HSE06, as a correction to r2SCAN+rVV10 gives the (110) face of AlCoFeTi [F-43m] an ionization energy (HSE06) of 4.83 eV and an electron affinity χ calculated with HSE06 of 3.38 eV. r2SCAN predicts that V24GaBi7O72 [C2] (spin polarisation off) has a theoretical minimum direct band gap of 2.55 eV. the study of adsorption in HSE06+D4 (starting from r2SCAN's structures) gives the (010) surface of LiRh3 [Imm2] a ΔE_ads of H (HSE06-D4) of -1.23 eV. r2SCAN predicts that In2TeS4 [P42/mcm] has a G of 11 GPa and a modulus of elasticity of 30 GPa. PBEsol gives the (001) face of Sn5Te7 [C2/m] a surface energy σ of 0.16 J/m2. HSE06 gives La16WMo7O48 [Cm] a theoretical Eg^SOC of 4.97 eV, a volumetric mass density of 5.49 g cm⁻³ and an energy above the convex hull of competing phases of 64 meV/atom. the study of a defect (r2SCAN+rVV10, against HSE06's band edges) gives Sb_S in C2S2F4 [Pbca] a defect formation energy for a midgap Fermi level, minimized over the allowed atomic chemical potentials of 4.20 eV and a defect formation energy at mid-gap on the lowest-energy site under the most favorable growth conditions of 4.20 eV. r2SCAN gives the (10-1) face of Co4MgScB4 [P21/m] (spin polarisation off) a surface energy σ of 2.17 J/m2. r2SCAN+rVV10 gives Y4RhAg [F-43m] a formation energy of -0.44 eV per atom. r2SCAN predicts that the (010) face of BiLiSiO4 [Pnma] has a surface energy σ of 0.53 J/m2. r2SCAN+rVV10 gives SnZnMgO4 [Imma] a formation energy of -2.19 eV per atom. When the (100) surface of Ta (Im-3m) is measured, the work function is 4.1 eV (single crystal, (100) face, recommended from several methods). r2SCAN predicts that the (100) face of Ta (tantalum) [Im-3m] has a WF of 3.77 eV. r2SCAN+rVV10 gives SnBi2Se4 [R-3m] a formation energy of -0.44 eV per atom. r2SCAN+rVV10 gives the (111) face of GeIr2O6 [C2/m] a surface energy σ of 1.75 J/m2. r2SCAN+rVV10 predicts that the (110) face of SnCdGeAsP [P1] has a surface energy σ of 0.76 J/m2. When CuI (F-43m) is measured, the band gap is 3.1 eV (γ, direct). r2SCAN+rVV10 predicts that γ-copper(I) iodide [F-43m] has a theoretical band-gap energy of 1.68 eV.